First-principles data

## zinc-blende GaAs [F-43m], Cu on Ga's site next to Si on Ga's site, charge -1, atom: Cu with 4 As at 2.35 to 2.37 Å, part of the defect
r²SCAN ΔSCF results
remark: such values missed their lab check, which had only other elements; one k-point can split like atoms by about 0.3 eV
Cu 2p core-level shift with respect to Cu_Ga in the -2 charge state: 0.29 eV
initial-state Cu 2p binding-energy shift with respect to the Cu_Ga defect with charge -2: 0.29 eV
final-state relaxation contribution to the Cu 2p BE shift (reference: Cu on the Ga sublattice at charge -2): 0.00 eV

## chlorinated α-Al2O3(0001), with 5.1 terminal Cl and 5.1 bridging OH per nm², Zr atom (in C6H18N3Zr; bonded to 3 N, and to O and Cl of the surface) of the adsorbed product of the step O-H* + Zr(NMe2)4 → O-Zr(NMe2)3* + HNMe2, coverage 0.73 per nm²
PBEsol ΔSCF on r²SCAN+rVV10 geometries results
remark: not checked against measurements; the product may have lower forms; less sure for a transition metal in a compound
Zr 3d5/2 BE shift from Zr bonded to 4 N in gaseous Zr(NMe2)4: 3.19 eV

## clean p(2×2)-reconstructed Si(100) surface with asymmetric (buckled) dimers after uptake of 1.7 I atoms/nm², reaction HI(g) → I(surface) + 1/2 H2(g), 1.18 nm² cell
RPBE//r²SCAN+rVV10 results
remark: r2SCAN+rVV10 missed its lab check on metals
average ΔE of reaction over the coverage range from zero to the present coverage: -1.51 eV

## wurtzite GaN [P63mc], P on N's site next to interstitial H, net spin 1 μB at charge 0 and 0 μB at charge -1, in a metastable form at charge -1
DD-r²SCAN results
remark: one charge is never the lowest (negative U); such barriers missed their lab check, and real ones can be far lower
classical activation energy for electron capture at charge 0, from the CC diagram: 0.02 eV
Eb (Marcus), electron capture, q = 0: 0.00 eV
classical barrier for hole capture at charge state -1 (configuration-coordinate diagram): 1.90 eV
hole capture barrier from Marcus theory (initial charge state -1): 0.38 eV

## rhodium metal [Fm-3m], Cl adatom on the (111) surface, unreconstructed, with the B step (close-packed, with a triangular microfacet), on the vicinal (332) surface with terraces 12.3 Å wide, one Cl per 8.0 Å of step, with Cl at the step, bonded to 1 Rh of the step's edge and 1 Rh of the terrace
PBEsol results
remark: not checked against measurements; on a coarse k-mesh; may be a saddle
energy above the most favorable binding site at the step: 0.30 eV

## Al(CH2CHCH2)(N(CH3)2)2 on the Al-terminated Ni2Al3(10-11) slab
RPBE//rev-vdW-DF2 results
remark: the same calculation in rev-vdW-DF2 missed its lab check
adsorption energy (negative values indicate binding): -1.45 eV
formation energy relative to Al(s), CH4(g), NH3(g) and H2(g): 6.50 eV

## Al2O3 film on the In0.5Ga0.5As(110) substrate, As atom (bonded to 1 Si at 2.34 Å, 1 Ga at 2.54 Å and 1 In at 2.73 Å; bonded to the added Si; 0.6 Å into the In0.5Ga0.5As from the interface) at a Ga dangling bond (backed by three As) with Si in place of the Ga (charge +2; 1.4 Å into the In0.5Ga0.5As from the interface) in a stack
HSE06 ΔSCF results
remark: atoms' shifts narrowly missed their lab check; one small model of the interface; the alloy is an ordered stand-in
shift in the arsenic 3d core-electron binding energy from its mean inside the pristine In0.5Ga0.5As: 0.86 eV

## amorphous SiO2 bearing 4.1 OH groups per square nanometer, N atom (in C2H8NSi; bonded to H, C and Si; accepting an H bond from O) of the adsorbed product of the step O-SiH2(NEt2)* → O-SiH2(NHEt)* + CH2=CH2 (earlier: SiH2(NEt2)2 binds at O-H and loses NEt2 as HNEt2), coverage 0.69 per nm²
r²SCAN ΔSCF on r²SCAN+rVV10 geometries results
remark: not checked against measurements; one small patch, and a learned potential made the glass; the surface is metastable, as it has a lower form; the product may have lower forms
core-level N 1s binding-energy shift relative to N bonded to 2 C and Si in gaseous SiH2(NEt2)2: 0.96 eV
initial-state part of the N 1s shift (relative to N bonded to 2 C and Si in gaseous SiH2(NEt2)2): 1.30 eV
final-state (screening) part of the N 1s shift (relative to N bonded to 2 C and Si in gaseous SiH2(NEt2)2): -0.34 eV